elemental silicon-I, nearest-neighbor Pt_Si–H_i pair, charge 0, spin 1/2, about Cs symmetry, nucleus: Si with 3 Si at 2.35 to 2.37 Å and 1 Pt at 2.38 Å, 2.38 Å from the atom with the most spin
functional: DD-PBE0 on HSE06 geometries
remark: the isotropic part lacks core polarization
isotropic ²⁹Si hyperfine coupling a: 14.5 MHz
axial ²⁹Si hyperfine coupling b (A∥ = a + 2b): -0.51 MHz